First-principles data

Compound; System; Method; Result
the gas-phase ligand exchange RuCl4 + BH3 → RuHCl3 + BH2Cl; -; ωB97X-D3(BJ); "B–H interatomic distance for the bond undergoing reaction in the second reactant 1.20 Å; second-reactant Mayer bond order for the B–H bond that undergoes reaction 0.98; B Hirshfeld charge (reactant 2) 0.18 e"
gaseous BH(PH3)⁺; doublet, cation of: hydrido(phosphine)boron; ωB97X-D3(BJ); "central atom–ligand distance d(B–H) 1.181 Å; B–P interatomic distance 1.916 Å; angle H-B-P 135 deg"
gaseous BH3(OH2); -; PBE0-D3(BJ); "B-H bond distance, center to ligand 1.209 Å; B-O bond distance, center to ligand 1.691 Å; intrinsic atomic orbital (IAO) charge of the central B atom -0.30 e; q(B) of the central atom from Bader analysis 1.88 e"
gaseous BH2F; -; PBE0-D3(BJ); "B-H bond distance, center to ligand 1.197 Å; B-F bond distance, center to ligand 1.317 Å; intrinsic atomic orbital (IAO) charge of the central B atom 0.34 e; q(B) of the central atom from Bader analysis 2.10 e"
gaseous BHCl; name: chlorohydridoboron; ωB97X-D3(BJ); "B–H interatomic distance 1.194 Å; B–Cl interatomic distance 1.714 Å; angle Cl-B-H 124 deg"
transition state for gas-phase addition of BH3 to WOCl4 to form WH(BH2O)Cl4; singlet path, step 1 of 2; ωB97X-D3(BJ); "B-H internuclear distance for the bond broken in going from reactants to products 1.21 Å; MBO(B–H) for the bond broken during the reaction 0.90; tungsten–hydrogen distance for the bond that the reaction forms 2.80 Å; Mayer bond order for the tungsten–hydrogen bond established in the course of the reaction 0.08; boron–oxygen distance for the bond that the reaction forms 1.85 Å; Mayer bond order for the boron–oxygen bond established in the course of the reaction 0.36"
gaseous BH2Ph⁺; doublet, cation of: phenylborane; ωB97X-D3(BJ); "central atom–ligand distance d(B–H) 1.196 Å; central atom–ligand distance d(B–C) 1.547 Å; angle C-B-H 119 deg; θ(H–B–H) 121 deg"
gaseous BH2(NHMe); name: (methylamino)borane; ωB97X-D3(BJ); "central atom–ligand distance d(B–H) 1.198 Å; B–N interatomic distance 1.388 Å; θ(H–B–H) 122 deg; angle H-B-N 119 deg"
ligand redistribution B(CH3)3(g) + AlH3(g) → BH(CH3)2(g) + AlH2(CH3)(g); -; ωB97X-D3(BJ); "newly formed B–H bond distance in product 1 1.21 Å; Mayer bond order of the new B-H bond in the first product 0.98; Hirshfeld charge q(B) in the first product 0.19 e; newly formed Al–C bond distance in product 2 1.95 Å; MBO of the newly formed Al–C bond in product 2 1.07; q(Al) (Hirshfeld, second product) 0.52 e"
transition state for gas-phase addition of BH3 to MoOCl3 to form MoH(BH2O)Cl3; doublet path, step 2 of 2; ωB97X-D3(BJ); "B-H internuclear distance for the bond broken in going from reactants to products 2.30 Å; MBO(B–H) for the bond broken during the reaction 0.09; molybdenum–hydrogen distance for the bond that the reaction forms 1.68 Å; Mayer bond order for the molybdenum–hydrogen bond established in the course of the reaction 0.83; boron–oxygen distance for the bond that the reaction forms 1.41 Å; Mayer bond order for the boron–oxygen bond established in the course of the reaction 0.97"
gaseous BHBr2⁻; doublet, anion of: dibromoborane; ωB97X-D3(BJ); "B–H interatomic distance 1.200 Å; central atom–ligand distance d(B–Br) 2.027 Å; θ(Br–B–Br) 112 deg; angle Br-B-H 112 deg"
gaseous BHCl⁺; singlet, cation of: chlorohydridoboron; ωB97X-D3(BJ); "B–H interatomic distance 1.175 Å; B–Cl interatomic distance 1.591 Å; angle Cl-B-H 180 deg"
gaseous BH2(OSiMe3); name: (trimethylsiloxy)borane; ωB97X-D3(BJ); "central atom–ligand distance d(B–H) 1.204 Å; B–O interatomic distance 1.344 Å; θ(H–B–H) 121 deg; minimum bond angle θ(H–B–O) 118 deg; ∠(H–B–O)_max 121 deg"
gaseous BH2(OH2)⁺; singlet, cation of: aquadihydridoboron; ωB97X-D3(BJ); "central atom–ligand distance d(B–H) 1.179 Å; B–O interatomic distance 1.454 Å; θ(H–B–H) 133 deg; angle H-B-O 113 deg"
gaseous [BHMe2]2; -; PBE0-D3(BJ); "B-H bond distance, center to ligand 1.327 Å; B-C bond distance, center to ligand 1.582 Å; intrinsic atomic orbital (IAO) charge of the central B atom 0.10 e; q(B) of the central atom from Bader analysis 1.90 e; r(M···M) between the two central atoms 1.806 Å"
gaseous BH2(OiPr)⁺; doublet, cation of: isopropoxyborane; ωB97X-D3(BJ); "central atom–ligand distance d(B–H) 1.221 Å; B–O interatomic distance 1.287 Å; θ(H–B–H) 117 deg; minimum bond angle θ(H–B–O) 121 deg; ∠(H–B–O)_max 122 deg"